According to binary-encounter-Bethe (BEB) theory on G0W0 levels//ωB97X-D3(BJ), gaseous CuCp(NH3) (name: ammine(cyclopentadienyl)copper) (remark: not checked against measurements) has a peak electron-impact TICS of 20.5 Å² and an electron energy at the ionization cross section maximum of 82 eV. At the PBEsol level, ZnO in the zinc blende structure with sodium occupying 8.33% of the cation sites and compensating vacancies at 4.17% of the oxygen sites (relaxed lattice parameters and positions (zero stress), one Zn44Na4O46 SQS, no configurational averaging) (remark: not checked against measurements) shows a total energy relative to the wurtzite structure of 17.0 meV per formula unit. According to r2SCAN, In2O3 (Ia-3) (bixbyite-type structure, in tension along [110], other stresses relaxed) has a tensile Cauchy stress σ at a strain of 1% of 1.70 GPa, a tensile Cauchy stress σ at a strain of 2.5% of 4.09 GPa, a tensile Cauchy stress σ at a strain of 5% of 7.75 GPa, a tensile Cauchy stress σ at a strain of 7.5% of 10.9 GPa, a tensile Cauchy stress σ at a strain of 10% of 13.6 GPa and a tensile Cauchy stress σ at a strain of 12.5% of 15.6 GPa. At the rev-vdW-DF2 level, the reaction HCl* → Cl* + H* on Si-terminated PtSi(011) (axes b < a < c) precovered with 10.1 Si per nm² (A = 1.58 nm²) shows a d_TS(Cl-H), breaking bond of 1.50 Å, a magnitude of the imaginary frequency at the transition state in the rigid-slab approximation of 213 cm⁻¹, a transition-state net Bader charge of the adsorbate of -0.29 e and a zero-point vibrational energy correction to the forward reaction barrier of -0.07 eV. According to LDA on PBEsol geometries, randomly placed interstitial N atoms in IrAl (Pm-3m) (2.8 per 100 lattice sites, begun on the site that a DFT search chose) (remark: the interstitials may not be on their most stable site; many interstitials left their starting site) has an energy change per interstitial atom on starting instead at the ML-potential-chosen site of 0.03 eV. At the PBE0-D3(BJ)/SMD//B3LYP-D4 level, the wet-etch step in which aqueous HF2⁻ breaks the Mo-O bond of the MoO3 cluster model MoO2(OH)-OMoO2OH (2 additional explicit water molecules, 1 M etchant, pathway in which the metal first binds the incoming group) (remark: this method missed its lab check; the change with temperature is unreliable; the metal has fewer neighbors than in many solids, so may react far more easily than its film; the metal may hold too few waters; ωB97M-V's barriers on metals are below measured ones; forms with a further bridge, which can be much lower, were left out) shows a log₁₀(k_TST/s⁻¹) per bond (80 °C, [etchant] = 1 M) of 8.8. At the RPBE level, a lone Zn ad-atom on Co(0001) (without surface reaction) (remark: the same calculation in r2SCAN+rVV10 missed its lab check) shows an adatom adsorption energy vs. free atom, sign chosen so that positive means bound of 0.92 eV. At the r2SCAN level, a Ga atom (neighbours O at 1.82, 1.87 and 1.89 Å; H at 1.58 Å; nearest metal Zn at 2.86 Å; 1.58 Å from the defect) at an O vacancy with one H 2.0 Å away (charge 0; as H on metal; the missing O was bonded to 2 Ga and 1 Zn; the metals nearest to the vacant site are Ga at 1.6 Å, Zn at 2.1 Å, Ga at 2.3 Å, Ga at 3.1 Å and Zn at 3.1 Å) in non-crystalline In–Ga–Zn oxide with [In]:[Ga]:[Zn] = 1:2:1 (remark: not checked against measurements; a learned potential made the glass; this method's Ga and In couplings were 30 to 70% too small in two measured radicals; the isotropic part lacks core polarization; this form is never the stable one in HSE06) shows a Fermi contact term of the ⁶⁹Ga nucleus of 53.2 MHz, a smallest-magnitude principal value of the ⁶⁹Ga hyperfine tensor of 46.9 MHz, a ⁶⁹Ga hyperfine principal value (intermediate in magnitude) of 47.3 MHz and a largest-magnitude ⁶⁹Ga A-tensor principal component of 65.4 MHz. At the ωB97M-V/SMD//B3LYP-D4 with 12 explicit outer waters level, aqueous [Ce(C2H6O7P2)(OH)(H2O)5]⁺ (dodecahedral, singlet, ligand bound by 2 phosphoryl O, protonated at alcohol O and phosphoryl O ×2; ligand, in any protonation state: 1-hydroxyethane-1,1-diphosphonate) shows a net IAO charge on the outer-sphere waters of 0.49 e. At the transition-state theory on RPBE//r2SCAN+rVV10 level, the reaction O-W(NtBu)2(NMe2)* → O-WH(NtBu)2* + MeN=CH2 (β-hydride elimination; following O-H* + W(NtBu)2(NMe2)2 → O-W(NtBu)2(NMe2)* + HNMe2; the grafted W is bonded to one O of the surface) on α-cristobalite SiO2(101) with 4.9 single silanols per nm² (1.63 nm² cell) (remark: not checked against measurements) shows a log₁₀(k/s⁻¹) for barrier crossing at 100 °C of -18.9, a log₁₀(k/s⁻¹) for barrier crossing at 200 °C of -12.2, a log₁₀(k/s⁻¹) for barrier crossing at 300 °C of -7.9 and a log₁₀(k/s⁻¹) for barrier crossing at 400 °C of -4.9. At the r2SCAN ΔSCF on r2SCAN+rVV10 geometries level, a C atom (in C4H13N2OZr; bonded to 3 H and N; one of 4 alike) of the adsorbed product of the step O-Zr(NMe2)3* + H2O → O-Zr(NMe2)2(OH)* + HNMe2 (earlier: Zr(NMe2)4 binds at O-H and loses NMe2 as HNMe2) on hydroxylated monoclinic ZrO2(-111), with 4.5 bridging OH per nm² (coverage 0.75 per nm²) (remark: not checked against measurements; the product may have lower forms) shows a ΔE_B(C 1s) referenced to the mean of 8 C atoms bonded to 3 H and N in gas-phase TDMAZ of -0.81 eV, an initial-state part of the C 1s shift (relative to C bonded to 3 H and N in gaseous Zr(NMe2)4, a mean over 8 such atoms) of 0.31 eV and a screening part of the C 1s XPS binding-energy shift relative to C bonded to 3 H and one N in gas-phase TDMAZ, averaged over 8 such atoms of -1.12 eV. At the HSE06 level, a defect pair of Hf replacing Ga and a vacancy on the Ga sublattice (Hf_Ga–V_Ga) in beta-Ga2O3 (C2/m) (on Ga bonded to 4 O at 1.84 Å on average and Ga bonded to 4 O at 1.84 Å on average, magnetization 2 μB per cell at charge +2 and 1 μB per cell at charge +1) (remark: one charge is never the lowest (negative U); the pair isn't bound at some charges; such energies were too low in their lab check) shows a vertical photoluminescence energy for electron capture at charge +2 of 0.42 eV.